Simulation summary

PBEsol run on NiAs-type magnesium telluride, +3% (112̄0) biaxial strain finished: wavenumber of the lowest-lying optical phonon at the Brillouin zone centre (negative if imaginary) = 84.47 cm⁻¹, direction-averaged optical dielectric constant = 9.127, long-wavelength index of refraction (isotropic average) = 3.021
PET-MAD-S 1.6 (machine-learned potential) run on Al₃P₂Bi (P4̄m2) finished: single-crystal elastic constant C44 = 48.51 GPa, Poisson's ratio νH in the Hill approximation = 0.264, polycrystalline longitudinal elastic wave velocity vl = 5.345 km s⁻¹, transverse elastic wave velocity in the polycrystal = 3.026 km s⁻¹, Debye temperature derived from elastic moduli = 347.6 K